Formula; Symmetry; Theory; Formation enthalpy [eV atom⁻¹]
tetragonal MoGd₂O₂; I4/mmm; PBEsol; -1.59